compound; symmetry; system; method; remark; surface energy [J/m²]
orthorhombic Li2Mg; Cmcm, orthorhombic; (100) face, 7.3 Å film; SevenNet-l3i5 (machine-learned potential); -; 0.39
tetragonal TiNbCN; P4/mmm, tetragonal; (110) face, 6.5 Å film; GGA-PBEsol; -; 1.57
trigonal Al2Cu; P-3m1, trigonal; (11-20) face, 7.1 Å film; r2SCAN meta-GGA; -; 1.20
tetragonal AgCu; P4/nmm, tetragonal; (110) face, 7.9 Å film; r2SCAN meta-GGA; -; 1.22
orthorhombic MgZn2O3; Imm2, orthorhombic; (010) face, 4.8 Å film; GGA-PBEsol; -; 1.11
trigonal ordered Hg0.5Zn0.5S0.75Se0.25; P3m1, trigonal; (11-20) face, 8.2 Å film; GGA-PBE; -; 0.17
trigonal Zn3SSeTe; P3m1, trigonal; (11-20) face, 6.1 Å film; GGA-PBE; -; 0.26
rhombohedral ordered AlP0.75As0.25; R3m, rhombohedral; (11-20) face, 9.8 Å film; SevenNet-l3i5 (machine-learned potential); -; 0.81
Ta2O5; Cmmm; (010) surface, 19.7 Å film; GGA-PBE; -; 0.61
orthorhombic PtPdGeSi; Pmc21, orthorhombic; (010) face, 6.2 Å film; vdW-DF-cx; doubtful: it includes the strain energy of another functional's geometry; 2.08
monoclinic HfZr2Ti3N6; C2/m, monoclinic; (100) face, 9.3 Å film; optB88-vdW; doubtful: it includes the strain energy of another functional's geometry; 2.85
zircon-type yttrium arsenate; -; (110) face, 10.0 Å film; DFT-LDA; doubtful: it includes the strain energy of another functional's geometry; 1.08
rhombohedral PtIr; R-3m, rhombohedral; (11-20) face, 9.6 Å film; GGA-PBEsol; -; 2.72
NiAs-type chromium monotelluride; P63/mmc, hexagonal; (11-20) face, 10.1 Å film; GGA-PBEsol; -; 0.68
rhombohedral Ni3Cu3Al2; R-3m, rhombohedral; (11-20) face, 8.1 Å film; r2SCAN+rVV10; doubtful: it includes the strain energy of another functional's geometry; 2.13
monoclinic VRuO4; P21/c, monoclinic; (010) face, 7.1 Å film; GGA-PBE; doubtful: it includes the strain energy of another functional's geometry; 1.00